Computed values

RPBE//r²SCAN+rVV10 run on restructured clean m-ZrO2(001) after substituting 2 F for each of 5.6 O atoms per nm², reaction O(surface) + F2(g) → 2 F(surface) + 1/2 O2(g), 1.07 nm² supercell (remark: not checked against measurements) finished: mean reaction energy between zero coverage and this coverage = -4.77 eV
G0W0@ωB97X-D3(BJ)//ωB97X-D3(BJ) run on gaseous MoCl4(NEtMe), name: tetrachloro(ethylmethylamido)molybdenum (remark: not checked against measurements) finished: binding energy of occupied level 1, counted from the highest, with levels of like energy grouped = 8.7 eV, binding energy of occupied level 2, counted from the highest, with levels of like energy grouped = 10.1 eV, binding energy of occupied level 3, counted from the highest, with levels of like energy grouped = 10.1 eV, binding energy of occupied level 4, counted from the highest, with levels of like energy grouped = 10.4 eV, binding energy of occupied level 5, counted from the highest, with levels of like energy grouped = 10.7 eV, binding energy of occupied level 6, counted from the highest, with levels of like energy grouped = 10.8 eV
binary-encounter-Bethe (BEB) theory on G0W0 levels//ωB97X-D3(BJ) run on gaseous In(MeCp)Me, name: methyl(methylcyclopentadienyl)indium (remark: not checked against measurements) finished: total cross section for ionization by electron impact at 50 eV = 22.9 Å², total cross section for ionization by electron impact at 70 eV = 23.8 Å², total cross section for ionization by electron impact at 100 eV = 22.9 Å², total cross section for ionization by electron impact at 200 eV = 18.1 Å², total cross section for ionization by electron impact at 500 eV = 10.6 Å², total cross section for ionization by electron impact at 1000 eV = 6.48 Å²
LAK on r²SCAN geometries run on wurtzite CdS, space group P6₃mc (No. 186), doped with In at 1.39% of the Cd sites (2.8×10^20 cm^-3), neutral dopants in a periodic supercell, lattice constants fixed at the undoped r2SCAN+rVV10 values, without SOC (remark: not checked against measurements) finished: root-mean-square matrix element for electron scattering by dopants, multiplied by the cell volume, at wavevector transfer 0.31 Å⁻¹ and 0.46 eV from the band edge = 240 eV Å³
DFT-LDA run on superlattice of alternating (100) layers of anatase TiO2 and SiO2, 2 and 2 cation planes in turn, stress-free, space group P2/m, the ideal anatase cell's axes, single domain at 0 K and fixed strain (remark: the same calculation in r2SCAN+rVV10 missed its lab check) finished: out-of-plane ε_r between E = ±1 MV/cm = 11.7, field-induced out-of-plane polarization at 1 MV/cm = 0.95 μC/cm², W_st (1 MV/cm, E ⊥ layers) = 0.48 J/cm³
r²SCAN on HSE06 geometries run on zincite (ZnO), Ag-Na pair (Ag_{Zn}–Na_{Zn}), charge 0, spin 1, about Cs symmetry, nucleus: O with 2 Zn at 1.95 Å, 1 Ag at 2.06 Å and 1 Na at 2.24 Å, 2.06 Å from the atom with the most spin (remark: in a test radical the isotropic part was over 25% off the all-electron value) finished: isotropic part of the ¹⁷O hyperfine tensor = -31.8 MHz, anisotropic part b of the ¹⁷O hyperfine interaction (A∥ = a_iso + 2b) = -25.4 MHz
r²SCAN+rVV10 run on GaSb(110) clean surface, reaction In (adatom) + Ga (top layer) → In (top layer) + Ga (adatom) (incorporation of an adatom), 1.58 nm² supercell finished: d_avg(In–host) for the bonds of top-layer In = 2.78 angstrom
r²SCAN-D4/SMD//B3LYP-D4 with 12 explicit outer waters run on the aqueous equilibrium [TaO(OH)3(H2O)2] + C7H6O3 ⇌ [Ta(C7H4O3)(OH)3(H2O)] + 2 H2O, ligand, in any protonation state: salicylate (remark: not checked against measurements, and ωB97M-V/SMD's mean absolute error on binding constants is 2.5 log units) finished: base-10 logarithm of the equilibrium constant at 25 °C = 7.2
PBEsol on HSE06 geometries run on zinc-blende GaP (F-43m, no. 216), Mg-vacancy pair (Mg_{Ga}–V_{P}), charge -3, spin 1/2, about Cs symmetry, nucleus: Mg with 3 P at 2.59 to 2.64 Å and 3 Ga at 2.80 to 2.95 Å, part of the defect, 2.94 Å from the atom with the most spin finished: ²⁵Mg NQCC = -2.43 MHz, ∫(ρ↑ − ρ↓) dV over the atom's Voronoi cell = 0.060 electrons
r²SCAN run on tetragonal MoSi2 (I4/mmm, no. 139), cleavage through a sheet of Sn on Si sites in the (001) plane, C11b structure with 2.44 Sn atoms per nm² (equivalently 1 per 4 2D primitive cells), neutral cell, separation between planes 1.33 Å apart, both cleavage faces terminated by Si (remark: not checked against measurements) finished: change in work of separation per Sn solute atom vs. the undoped crystal, without surface relaxation = -1.56 eV, maximum traction under rigid separation = 31.0 GPa, change in peak cohesive stress (σ_max − σ_max,pure)/σ_max,pure = -12.3 %
r²SCAN+rVV10 with HSE06 band edges run on stibnite Sb2S3, Sb-site Hf, Wyckoff position 4c, coordinated by 5 S at an average distance of 2.70 Å (remark: such peaks were too low in GaN; this method missed its lab check on levels) finished: E_em (radiative h⁺ capture, initial charge -1) = 0.69 eV
r²SCAN on r²SCAN+rVV10 geometries run on non-passivated (11-20) surface of 4H-SiC, C atom (bonded to H and 2 C; one of 2 alike) of intact adsorbed aniline, adsorbed at a surface density of 0.93 × 10¹⁴ per cm² finished: ground-state q_Bader(C) = -0.10 e, Bader charge on core-ionised C, counting the hole's positive charge = -1.23 e, ΔN_Bader of the adsorbate (core-hole state minus ground state, overestimates charge transfer) = 0.38, max–min spread in initial-state C 1s chemical shifts among like atoms = 0.12 eV